DFT results

Q: What does HISS give for interstitial H near the interface of SiO2 on Si0.75Ge0.25(110) strained to Si (0.1 Å into the Si0.75Ge0.25 from interface 2, bonded to 2 Si at charge +1, bonded to 1 Si at charge -1) (remark: one site in one model; its depth differs with its charge; the same calculation in HSE06 missed its lab check)?
A: The (+1/-1) charge transition level above the VBM of Si0.75Ge0.25 is 0.68 eV.